DFT results

ordered W0.5Mo0.5Te1.5Se0.5 (space group No. 156)
functional: r2SCAN+rVV10
highest phonon frequency: 296 cm-1
mean phonon frequency: 162 cm-1
Debye temperature of the mean phonon frequency: 311 K
widest phonon gap: 0 cm-1
zero point energy: 30.2 meV/atom
isochoric specific heat at 298 K: 0.190 J/(g K)

Ag4SiO4 (space group P42/n), holes
functional: HSE06 + SOC
Seebeck coefficient at 900 K (doping 1e+18 per cm³): 720 μV/K
Seebeck coefficient at 900 K (doping 1e+19 per cm³): 522 μV/K
Seebeck coefficient at 900 K (doping 1e+20 per cm³): 326 μV/K
Seebeck coefficient at 900 K (doping 1e+21 per cm³): 142 μV/K

ordered Cd0.5Zn0.5Te0.25Se0.75 (space group No. 5)
functional: r2SCAN+rVV10 and r2SCAN
elastic constant (C46): 0.2 GPa

YbPd2Ge2 (space group I4/mmm)
functional: r2SCAN
nearest neighbours (Ge–Ge): 2.45 Å
nearest neighbours (Pd–Ge): 2.50 Å
nearest neighbours (Yb–Ge): 3.24 Å